The Zr_Co^{×} defect (site 1 of 2) in G-phase Zr6Co7Al16 (29-atom cell) was studied in PBEsol, where its density of states within about 0.4 eV of the Fermi energy equals 0.803 states/eV per atom, its spin polarization P close to the Fermi level equals -3.27 % and its maximum local spin moment equals 0.067 μB.

Within PBE, the V_C^{×} defect (next to 3 Nb and 3 Ta) in TaNbC (space group P2/m, no. 10) (24-atom cell) is found to have a density of states within about 0.4 eV of the Fermi energy of 0.528 states/eV per atom.

Within rSCAN, the Sb_Si defect (9-fold site) in tetragonal pentatantalum trisilicide (16.7% Sb) is found to have a density of states within about 0.4 eV of the Fermi energy of 0.414 states/eV per atom.

The V_Fe^{×} defect in iron mononitride (space group I-4m2, no. 119) (under +2.4% of biaxial strain in the (001) plane, 32-atom cell) was studied in LDA, where its density of states within about 0.4 eV of the Fermi energy equals 0.516 states/eV per atom.

Within LDA, the Ge_Al defect in FeAl2B6 (space group R-3m, no. 166) (12.5% Ge) is found to have a density of states within about 0.4 eV of the Fermi energy of 0.257 states/eV per atom, a spin polarization P close to the Fermi level of 19.25 %, a net magnetic moment of the simulation cell (spin only) of 6.866 μB and a maximum local spin moment of 1.585 μB.

Within LDA, Cl substituting for B in AlB2-type YB2 (space group P6/mmm) (under -1% of biaxial strain in the (0001) plane, 1 in 16) is found to have a density of states within about 0.4 eV of the Fermi energy of 0.268 states/eV per atom.

ordered Sn0.375Si0.5Ge0.125 (space group Cm, no. 8) was studied in SCAN, where its density of states within about 0.4 eV of the Fermi energy equals 0.147 states/eV per atom and its ΔE_mix vs. Cm Sn3Ge5 and Cm Sn3Si5 equals 8.357 meV/atom.

Within PBEsol, TaWMo2Si8 (space group Pmmm, no. 47) is found to have a density of states within about 0.4 eV of the Fermi energy of 0.218 states/eV per atom, an isotropic shear modulus μ (Hill approximation) of 170.2 GPa, an E_Hill of 404.2 GPa and a Hill-averaged Poisson ratio of 0.187.

Within r²SCAN, the O_i^{×} defect in Hf2Zr3MoN6 (space group Pm, no. 6) (24-atom cell) is found to have a density of states within about 0.4 eV of the Fermi energy of 0.282 states/eV per atom.

The Ta_Nb defect in NbMoSe2Te2 (space group P-6m2, no. 187) (1 in 4) was studied in r²SCAN (remark: doubtful), where its density of states within about 0.4 eV of the Fermi energy equals 0.405 states/eV per atom.

Within LDA, PdNiAuAg (space group Cm, no. 8) (remark: doubtful) is found to have a density of states within about 0.4 eV of the Fermi energy of 0.949 states/eV per atom and a spin polarization P close to the Fermi level of -32.27 %.

ThAl4C4 (space group I4/m, no. 87) was studied in r2SCAN+SOC, where its density of states within about 0.4 eV of the Fermi energy equals 0.065 states/eV per atom.

Within PBEsol, the N_C defect (next to 4 Ta) in TaSiC2 (space group P63mc, no. 186) (1 in 24) is found to have a density of states within about 0.4 eV of the Fermi energy of 0.282 states/eV per atom.

Within r2SCAN+D3(BJ), β-BaZn2P2 (remark: doubtful: the average over energy may be far from the value at the Fermi level itself, and can even change the other way) is found to have a density of states within about 0.4 eV of the Fermi energy of 0.042 states/eV per atom.

The V_Al^{×} defect (site 2 of 2) in AlB2As2P (space group P3m1, no. 156) (48-atom cell) was studied in PBEsol, where its density of states within about 0.4 eV of the Fermi energy equals 0.101 states/eV per atom.

Within PBE, InBP2 (space group P3m1, no. 156) is found to have a density of states within about 0.4 eV of the Fermi energy of 0.131 states/eV per atom.

Within PBE, molybdenum monoarsenide (space group I41md, no. 109) (under +0.5% of biaxial strain in the (001) plane) is found to have a density of states within about 0.4 eV of the Fermi energy of 0.680 states/eV per atom.

Within SCAN, the Pt_Au defect in AuCu3 (space group P-6m2, no. 187) (25% Pt) (remark: doubtful) is found to have a density of states within about 0.4 eV of the Fermi energy of 0.318 states/eV per atom.

The Ga_W defect (site 2 of 2) in NbW2MoSe8 (space group Pmm2, no. 25) (1 in 4) was studied in r2SCAN+rVV10, where its density of states within about 0.4 eV of the Fermi energy equals 0.293 states/eV per atom.

Within r²SCAN, the Si_C defect (next to 4 Nb and 2 Ta) in Ta3Nb3C2N4 (space group Cm, no. 8) (25% Si) is found to have a density of states within about 0.4 eV of the Fermi energy of 0.355 states/eV per atom.

Within PBE, As substituting for Si in Be4NiSi (space group F-43m) (1 in 8) (remark: doubtful) is found to have a density of states within about 0.4 eV of the Fermi energy of 0.246 states/eV per atom.

The Fe_Ti^{×} defect in TiFeB2 (space group Pmn21, no. 31) (32-atom cell) was studied in PBE (remark: not the ground state), where its density of states within about 0.4 eV of the Fermi energy equals 0.570 states/eV per atom, its spin polarization P close to the Fermi level equals -7.18 %, its net magnetic moment of the simulation cell (spin only) equals 13.02 μB and its maximum local spin moment equals 1.839 μB.

Gd substituting for Y in Ce2YO3 (space group P-3m1) (1 in 4) was studied in PBEsol (remark: doubtful), where its density of states within about 0.4 eV of the Fermi energy equals 1.292 states/eV per atom and its spin polarization P close to the Fermi level equals -1.33 %.

Within MS2, pyrite-type silicon diphosphide (space group Pa-3, no. 205) is found to have a density of states within about 0.4 eV of the Fermi energy of 0.081 states/eV per atom.

Within PBEsol, Ti3Hf2C2N3 (space group R3m) is found to have a density of states within about 0.4 eV of the Fermi energy of 0.304 states/eV per atom.

The V_Fe^{×} defect (next to 8 Fe and 4 Ni) in Fe3Ni2 (space group C2/m, no. 12) (30-atom cell) was studied in PBE, where its density of states within about 0.4 eV of the Fermi energy equals 0.978 states/eV per atom, its spin polarization P close to the Fermi level equals -44.35 %, its net magnetic moment of the simulation cell (spin only) equals 51.86 μB and its maximum local spin moment equals 2.715 μB.

The Pb_In defect in Heusler LuAu2In (1 in 8) was studied in AM05, where its density of states within about 0.4 eV of the Fermi energy equals 0.356 states/eV per atom.

Within PBEsol, the V_Nb^{×} defect in TiNbCN (space group P4/mmm, no. 123) (32-atom cell) is found to have a density of states within about 0.4 eV of the Fermi energy of 0.374 states/eV per atom.

The Si_Sb defect (site 2 of 2) in ordered GaAs0.5Sb0.5 (space group R3m, no. 160) (1 in 8) was studied in LDA, where its density of states within about 0.4 eV of the Fermi energy equals 0.123 states/eV per atom.

Within PBE+D3(BJ), the V_Se^{×} defect in Sn2S2SeTe (space group P3m1, no. 156) (24-atom cell) is found to have a density of states within about 0.4 eV of the Fermi energy of 0.283 states/eV per atom.

Within WC, Cu substituting for Co in CoAl7 (space group P-6m2) (1 in 4) is found to have a density of states within about 0.4 eV of the Fermi energy of 0.451 states/eV per atom, a net magnetic moment of the simulation cell (spin only) of 0.004 μB and a maximum local spin moment of 0.002 μB.

germanium (space group I41/amd, no. 141) (under +1% of biaxial strain in the (001) plane) was studied in PBE, where its density of states within about 0.4 eV of the Fermi energy equals 0.035 states/eV per atom.